Formula & Space group & System & Method & Remark & Result & expt. \\
\hline
4H SiC(11-20)/SrCu$_{2}$O$_{2}$(100) (I4$_{1}$/amd) interface & - & - & r²SCAN+rVV10 with HSE06 band edges & - & valence band offset E$_{v}$(SiC) − E$_{v}$(SrCu$_{2}$O$_{2}$) 0.889 eV; conduction band offset E$_{c}$(SiC) − E$_{c}$(SrCu$_{2}$O$_{2}$) 0.937 eV & - \\
SrHBr(001) (P4/nmm)/ZnTe(110) (F-43m) interface, fit 2 & - & - & r²SCAN+rVV10 & - & work of separation (WoS) 0.237 J/m²; shortest distance across the interface 2.95 Å; interfacial dipole 0.114 eV & - \\
TaIr$_{3}$(100) (Pm-3m)/AlSb(100) (F-43m) interface & - & - & r²SCAN+rVV10 & this method failed a lab check: work of separation & work of separation (WoS) 3.56 J/m² & - \\
P42/mnm MgF2(100) on I41/amd NbBO4(110), fit 2 & - & - & r²SCAN+rVV10 with HSE06 band edges & - & valence band offset E$_{v}$(MgF$_{2}$) − E$_{v}$(NbBO$_{4}$) -2.63 eV; conduction band offset E$_{c}$(MgF$_{2}$) − E$_{c}$(NbBO$_{4}$) 2.69 eV & - \\
NbAs(101) (I4$_{1}$md)/BaSnO$_{3}$(110) (Pm-3m) interface, fit 2 & - & - & r²SCAN+rVV10 & this method failed a lab check: work of separation & work of separation (WoS) 2.55 J/m² & - \\
In$_{0.5}$Ga$_{0.5}$As/Al$_{0.125}$Ga$_{0.875}$As$_{0.625}$Sb$_{0.375}$ heterostructure, pseudomorphic on InP(001) & - & - & HSE06 with spin–orbit coupling & - & conduction band offset E$_{c}$(Al$_{0.125}$Ga$_{0.875}$As$_{0.625}$Sb$_{0.375}$) − E$_{c}$(In$_{0.5}$Ga$_{0.5}$As) 0.443 eV; valence band offset E$_{v}$(In$_{0.5}$Ga$_{0.5}$As) − E$_{v}$(Al$_{0.125}$Ga$_{0.875}$As$_{0.625}$Sb$_{0.375}$) -0.286 eV; calculated band gap of In$_{0.5}$Ga$_{0.5}$As 0.652 eV; calculated band gap of Al$_{0.125}$Ga$_{0.875}$As$_{0.625}$Sb$_{0.375}$ 0.809 eV & - \\
GdSi$_{2}$ deposited on Si(001) & - & - & r²SCAN with HSE06 band edges & 4f levels left out & Schottky barrier height for electrons 0.431 eV; Schottky barrier height for holes 0.688 eV & GdSi2 on Si: Schottky barrier for electrons = 0.38 eV (n-type), Schottky barrier for holes = 0.71 eV (p-type Si) \\
TbHg(110) (Pm-3m)/AlNbO$_{4}$(110) (C2/m) interface & - & - & r²SCAN+rVV10 & this method failed a lab check: work of separation & work of separation (WoS) 1.90 J/m² & - \\
orthorhombic titanium silicide (Ti$_{3}$Si) & Pnma, orthorhombic & - & r²SCAN & - & formation enthalpy -0.46 eV per atom & - \\
In$_{0.5}$Ga$_{0.5}$As/AlAs$_{0.125}$Sb$_{0.875}$ heterostructure, pseudomorphic on InP(001) & - & - & HSE06 with spin–orbit coupling & - & conduction band offset E$_{c}$(AlAs$_{0.125}$Sb$_{0.875}$) − E$_{c}$(In$_{0.5}$Ga$_{0.5}$As) 0.863 eV; valence band offset E$_{v}$(In$_{0.5}$Ga$_{0.5}$As) − E$_{v}$(AlAs$_{0.125}$Sb$_{0.875}$) -0.338 eV; calculated band gap of In$_{0.5}$Ga$_{0.5}$As 0.652 eV; calculated band gap of AlAs$_{0.125}$Sb$_{0.875}$ 1.18 eV & - \\
PtCoO$_{2}$(0001) (R-3m)/CaPtO$_{3}$(110) (Cmcm) interface & - & - & r²SCAN+rVV10 & this method failed a lab check: work of separation & work of separation (WoS) 4.18 J/m² & - \\
C14 Laves phase CrBe$_{2}$ & - & - & GGA-PBEsol & - & shear elastic modulus 171 GPa; E-modulus 347 GPa & - \\
orthorhombic molybdenum boride (Mo$_{5}$B$_{6}$) & Cmmm, orthorhombic & (1 1 1)-oriented surface & r²SCAN & - & E$_{surf}$ 2.29 J/m² & - \\
LiBr(110) (Fm-3m)/BaSiN$_{2}$(010) (Cmce) interface, fit 2 & - & - & r²SCAN+rVV10 with HSE06 band edges & - & valence band offset E$_{v}$(LiBr) − E$_{v}$(BaSiN$_{2}$) -2.33 eV; conduction band offset E$_{c}$(LiBr) − E$_{c}$(BaSiN$_{2}$) -0.336 eV & - \\
In$_{0.5}$Ga$_{0.5}$As$_{0.9375}$P$_{0.0625}$/InAs$_{0.25}$P$_{0.75}$ heterostructure, pseudomorphic on InP(001) & - & - & HSE06 with spin–orbit coupling & - & conduction band offset E$_{c}$(InAs$_{0.25}$P$_{0.75}$) − E$_{c}$(In$_{0.5}$Ga$_{0.5}$As$_{0.9375}$P$_{0.0625}$) 0.144 eV; valence band offset E$_{v}$(In$_{0.5}$Ga$_{0.5}$As$_{0.9375}$P$_{0.0625}$) − E$_{v}$(InAs$_{0.25}$P$_{0.75}$) 0.252 eV; calculated band gap of In$_{0.5}$Ga$_{0.5}$As$_{0.9375}$P$_{0.0625}$ 0.698 eV; calculated band gap of InAs$_{0.25}$P$_{0.75}$ 1.09 eV & - \\
YAlO$_{3}$(001) (Pnma)/La$_{2}$Hf$_{2}$O$_{7}$(110) (Fd-3m) interface & - & - & r²SCAN+rVV10 & - & work of separation (WoS) 1.14 J/m²; shortest distance across the interface 1.90 Å; interfacial dipole 0.636 eV & - \\